Calculated properties

With PBEsol, we obtain for Cs2AgRhF6 (Fm-3m) an electron band mass of 0.89 m_0.
Calculations on aluminum orthotantalate (Cmmm) with r²SCAN yield a calculated energy gap of 2.4 eV.
With PBEsol, we obtain for Cu2HfBr6 (R-3) a heat of formation of -1.0 eV per atom.
Calculations on SbGaF6 (R-3) with PBEsol yield a compression modulus of 14 GPa.
With HSE06, we obtain for Ti3Mo2Ni (P4/mmm) a compression modulus of 178 GPa.
With SevenNet-l3i5 (machine-learned potential), we obtain for Ni6AgSb (P-6m2) (on the lattice of Ni6InSb) (remark: without LO-TO splitting) a highest-frequency Γ mode without LO–TO splitting of 254 cm-1.
Calculations on Hf2Al (P63/mmc) with PBEsol yield a single-crystal elastic constant C33 of 225.8 GPa, a single-crystal elastic constant C44 of 66.14 GPa, a Poisson's ratio (Voigt–Reuss–Hill average) of 0.274, a polycrystalline P-wave velocity of 4.299 km/s, a polycrystalline shear wave velocity of 2.399 km/s and a Debye temperature from elastic wave velocities of 296.5 K.
Calculations on Sb2SSeTe (P21/m) (+3% biaxial strain in the (010) plane) with rVV10 yield an E_strain of 7.696 meV atom⁻¹ and an average of the two in-plane principal stresses (tension taken as positive) of 1.179 GPa.
With PBEsol, we obtain for Zr4GaC2P (P-6m2) a density of states N(E) averaged over approximately EF ± 0.2 eV of 0.426 states/eV per atom, a G_Hill of 98.12 GPa, a Young's modulus (Voigt–Reuss–Hill average) of 242.8 GPa, a single-crystal elastic constant C11 of 278.4 GPa, a single-crystal elastic constant C12 of 87.53 GPa and a single-crystal elastic constant C13 of 98.80 GPa.
Calculations on BiSb3S4Te2 (Cm) with rVV10 yield a lowest q = 0 optical phonon frequency ν_opt (minus sign if imaginary) of 19.88 cm-1.
With HSE12s, we obtain for BaBi2O4 (Cmcm) an electron band mass of 0.59 m_0.
Calculations on B2 RhAl (Pm-3m) (+2% uniaxial strain along [110]) with AM05 yield a density of states N(E) averaged over approximately EF ± 0.2 eV of 0.314 states/eV per atom, an average band velocity magnitude at EF of 5.165 10⁵ m/s, an E_strain of 4.781 meV atom⁻¹ and an axial stress under uniaxial loading (tensile positive) of 5.711 GPa.
Calculations on β-niobium hemicarbide with r²SCAN yield a density of states N(E) averaged over approximately EF ± 0.2 eV of 0.421 states/eV per atom and a relative total energy (P-3m1 phase taken as zero) of 10.60 meV atom⁻¹.
Calculations on BaZnAl3 (I4mm) with PET-OMat-S (machine-learned potential) (remark: without LO-TO splitting) yield a highest-frequency Γ mode without LO–TO splitting of 274 cm-1.
Calculations on MgLu2GeO6 (R3) with PBEsol yield a lowest q = 0 optical phonon frequency ν_opt (minus sign if imaginary) of 123.0 cm-1, a direction-averaged optical dielectric constant of 4.185, a static refractive index n(0) averaged over directions of 2.046 and an optical anisotropy Δn (ne − no) of -0.045.
Calculations on Si3Sn (C2/m) with GFN1-xTB (tight binding) yield a mean atomic volume of 24 Å^3/atom.
Calculations on PtIrAl2 (I-4m2) with LDA yield a density of states N(E) averaged over approximately EF ± 0.2 eV of 0.445 states/eV per atom and an average band velocity magnitude at EF of 5.194 10⁵ m/s.
With r2SCAN+D3(BJ), we obtain for VCdBr4 (C2/m) an electron band mass of 0.37 m_0.
Calculations on NbMoSeTe3 (P3m1) (+3% biaxial strain in the (0001) plane) with LDA yield a density of states N(E) averaged over approximately EF ± 0.2 eV of 0.621 states/eV per atom and a max. atomic spin moment ms of 0.000 μ_B.
Calculations on Ta4Nb2Mo3W3 (I4/mmm) with PET-OMat-S (machine-learned potential) yield a G_Hill of 61.17 GPa, a Young's modulus (Voigt–Reuss–Hill average) of 168.4 GPa, a maximum zone-centre phonon frequency ω_max of the modelled cell of 238.8 cm-1, an enthalpy of mixing ΔH_mix from the P4/mmm end members Ta2NbMo3 and Ta2NbW3 of -0.218 meV atom⁻¹, a Poisson's ratio (Voigt–Reuss–Hill average) of 0.376 and a polycrystalline P-wave velocity of 4.649 km/s.
Calculations on BaCuSi (P-6m2) with PET-OMat-S (machine-learned potential) yield a mean atomic volume of 25 Å^3/atom.
With PBEsol, we obtain for BaCu2SiTe3Se (Cm) a heat of formation of -0.5 eV per atom.
With HSE06, we obtain for Hf2ZrCN2 (P3m1) (+3% uniaxial strain along [11-20]) a calculated energy gap of 0.0 eV.
Calculations on Nb4Rh4Ga2BiSb (I-4) with PET-MAD-S 1.6 (machine-learned potential) yield a mean atomic volume of 19 Å^3/atom.